Computed values

r2SCAN+rVV10 run on Ta(NMe2)5 adsorbed on α-cristobalite SiO2(101) with 4.9 Si-CH3 per nm², not dissociated, surface concentration 0.61E14 cm-2 finished: closest nonbonded contact between adsorbate Ta and surface H = 3.60 Å
r2SCAN+rVV10 run on Ta(NMe2)5 adsorbed on Si(100)-(2×1), with one H on each dimer atom, not dissociated, surface concentration 0.85E14 cm-2 finished: closest nonbonded contact between adsorbate Ta and surface H = 3.17 Å, largest change in Ta–N bond distance upon adsorption = 0.012 Å